Calculated properties

We ran r2SCAN+U+rVV10 fit to orders on alpha-Cr2O3 (transition: Néel) and found that its θCW (fit to energies of magnetic configurations) is -180 K, its spin-wave bandwidth (total-energy mapping method) is 61 meV and its spin-wave speed c from a spin model fitted to the energies of magnetic orderings is 12.4 km s⁻¹. Experimentally, it has a Curie-Weiss temperature of -485 K (Al2O3 type). We ran r2SCAN+U+rVV10 fit to orders on MnBr2 (Fd-3m, #227) (transition: Néel) and found that its θCW (fit to energies of magnetic configurations) is 3 K. Experimentally, MnBr2 (phase not stated) has a Curie-Weiss temperature of -2 K (70 to 180 K). We ran r2SCAN fit to orders on NiAs-type MnSe (P63/mmc, #194) (transition: Néel) and found that its θCW (fit to energies of magnetic configurations) is -912 K, its spin-wave bandwidth (total-energy mapping method) is 66 meV and its spin-wave speed c from a spin model fitted to the energies of magnetic orderings is 30.5 km s⁻¹. Measurements on MnSe (α, Fm-3m) find a Curie-Weiss temperature of -361 K (magnetic susceptibility).